DFT results

r²SCAN+rVV10 with HSE06 band edges run on TiN(001) in contact with BaF2(111) (fluorite structure) finished: electron barrier = 1.64 eV
r²SCAN+rVV10 with HSE06 band edges run on R3m MoS2(0001) on R-3 ZnSnF6(01-12) finished: valence offset (film less substrate) = 5.95 eV, conduction offset (film less substrate) = 1.03 eV